formula & symmetry & case & theory & remark & result \\
\hline
monoclinic Ag$_4$Ge$_2$S$_4$TeSe & Cm & -2% (001) biaxial strain & AM05 & - & hole effective mass (harmonic mean over directions) 0.763 m_0 \\
cubic Cs$_2$NpBr$_6$ & Fm$\bar{3}$m & - & HSE06 & not the ground state & magnetic moment 0.33 μB per atom \\
monoclinic CCl$_3$F$_3$Si & C2/m & under 2 GPa pressure & HSE06+D3 & - & theoretical direct gap E$_g$,dir 7.792 eV \\
TiPdZn6 & C2/m & - & r2SCAN & - & average distance from the Zn site to its 12 nearest neighbors 2.740 Å \\